{"compound": "YRhZnSi2", "space_group": "I-4m2", "method": "DFT (r2SCAN)", "ε1 at 633 nm": 4.0, "Im(ε) at 633 nm": 17}
{"compound": "MgRuIr6", "space_group": "P4/mmm", "method": "DFT (r2SCAN)", "ε1 at 633 nm": -21, "Im(ε) at 633 nm": 47}